RhCo3 (P4/mmm, No. 123), (110) slab, thickness t = 5.4 Å; PBEsol+DMFT; largest long-lived d-shell local moment in the paramagnetic state: 1.360 μ_B; largest instantaneous d-shell magnetic moment: 1.814 μ_B; quasiparticle mass enhancement factor m*/m_b: 3.247
CaPd4P2 (P42/mnm, No. 136), (001) slab, thickness t = 5.5 Å; HSE06 (remark: doubtful: it includes the strain energy of another functional's geometry); E_surf: 1.2 J/m²